a-In-Ga-O (cation ratio In:Ga = 1:1), O atom (bonded to 1 In and 2 Ga at 1.84 to 2.05 Å), defect-free, quenched sample 8 | r2SCAN with semicore states (remark: such values missed their lab check; a learned potential made the glass) | nuclear quadrupole coupling constant C_Q of ¹⁷O: 5.31 MHz
a-In-Zn-O (cation ratio In:Zn = 1:2), O atom (bonded to 1 In and 2 Zn; 2.87 Å from the defect) at an O vacancy with one H 2.9 Å away (charge -1; as H on metal; the missing O was bonded to 1 In and 3 Zn; the metals nearest to the vacant site are Zn at 1.5 Å, Zn at 1.6 Å, Zn at 1.9 Å, In at 2.7 Å and In at 2.9 Å) | r2SCAN (remark: such values missed their lab check; a learned potential made the glass; metals trap two of the electrons, and in HSE06 such forms are almost never as stable as charge +1) | nuclear quadrupole coupling constant C_Q of ¹⁷O: 4.45 MHz | EFG asymmetry parameter η: 0.18
amorphous In-Ga oxide (In:Ga = 1:5), O atom (bonded to 1 In and 3 Ga; to 3 Ga without the defect; 2.76 Å from the defect) at interstitial H (charge -1; as a hydroxyl; nearest metals In at 2.5 Å, Ga at 2.6 Å, Ga at 2.6 Å, In at 3.0 Å and Ga at 3.2 Å) | LAK on r2SCAN geometries (remark: such values missed their lab check; a learned potential made the glass; metals trap two of the electrons, and in HSE06 such forms are almost never as stable as charge +1) | nuclear quadrupole coupling constant C_Q of ¹⁷O: -3.16 MHz
a-InGaZnO (In:Ga:Zn = 3:2:1), O atom (bonded to 1 In, 2 Ga and 1 Zn at 1.85 to 2.15 Å), defect-free, quenched sample 4 | LAK on r2SCAN geometries (remark: such values missed their lab check; a learned potential made the glass) | nuclear quadrupole coupling constant C_Q of ¹⁷O: -3.03 MHz
a-Ga-Zn-O (cation ratio Ga:Zn = 5:1), O atom (bonded to 1 Ga and 2 Zn; 3.96 Å from the defect) at an O vacancy holding one H (charge +1; as H on metal; the missing O was bonded to 3 Ga; nearest metals Ga at 1.7 Å, Ga at 2.7 Å, Ga at 2.8 Å, Ga at 3.1 Å and Ga at 3.4 Å) | HSE06 on r2SCAN geometries (remark: such values missed their lab check; a learned potential made the glass) | nuclear quadrupole coupling constant C_Q of ¹⁷O: 5.21 MHz
reduced-density amorphous InGaZnO4 (ρ = 5.53 g cm⁻³), O atom (bonded to 1 In, 1 Ga and 1 Zn; to 1 In, 1 Ga and 2 Zn without the defect; 3.11 Å from the defect) at an O vacancy with one H 2.2 Å away (charge -1; as H on metal; the missing O was bonded to 2 In and 1 Ga; the metals nearest to the vacant site are In at 1.4 Å, In at 1.9 Å, Ga at 2.9 Å, Zn at 3.0 Å and Ga at 3.1 Å) | LAK on r2SCAN geometries (remark: such values missed their lab check; a learned potential made the glass; it may ionize in a larger cell; metals trap two of the electrons, and in HSE06 such forms are almost never as stable as charge +1) | nuclear quadrupole coupling constant C_Q of ¹⁷O: 3.64 MHz
a-InGaZnO (In:Ga:Zn = 3:1:1), O atom (bonded to 4 In; 2.53 Å from the defect) at an O vacancy with one H 3.9 Å away (charge -1; as H on metal; the missing O was bonded to 2 In and 1 Zn; the metals nearest to the vacant site are Ga at 1.1 Å, Zn at 1.8 Å, Zn at 2.0 Å, In at 3.3 Å and Zn at 3.4 Å) | r2SCAN (remark: such values missed their lab check; a learned potential made the glass; it may ionize in a larger cell; metals trap two of the electrons, and in HSE06 such forms are almost never as stable as charge +1) | nuclear quadrupole coupling constant C_Q of ¹⁷O: 1.98 MHz | EFG asymmetry parameter η: 0.54
amorphous In-Ga-Zn oxide (In:Ga:Zn = 2:3:1), O atom (bonded to 1 In, 1 Ga and 1 Zn; 2.78 Å from the defect) at an O vacancy with one H 2.0 Å away (charge -1; as H on metal; the missing O was bonded to 1 In and 2 Ga; the metals nearest to the vacant site are In at 1.5 Å, Ga at 2.0 Å, Ga at 2.6 Å, Zn at 3.3 Å and Ga at 3.4 Å) | r2SCAN (remark: such values missed their lab check; a learned potential made the glass; it may ionize in a larger cell; metals trap two of the electrons, and in HSE06 such forms are almost never as stable as charge +1) | nuclear quadrupole coupling constant C_Q of ¹⁷O: 5.77 MHz | EFG asymmetry parameter η: 0.44